r²SCAN predicts that a boron interstitial (B_i) in cubic C (Fd-3m) (remark: the spin is unsure; a lower state may be missing) has a number of unpaired electrons in the +1 charge state of 0.0.
optB88-vdW on rev-vdW-DF2 geometries predicts that an ordered monolayer of the thiol C12H26S (R-SH → RS* + H*, R = dodecyl, H* on a surface anion) on bare wurtzite ZnO(10-10) (2.98 molecules per nm², 1 per cell) (remark: not checked against measurements) has a SAM formation energy per molecule vs the unfunctionalized surface and gas-phase precursor (negative if exothermic) of -3.27 eV.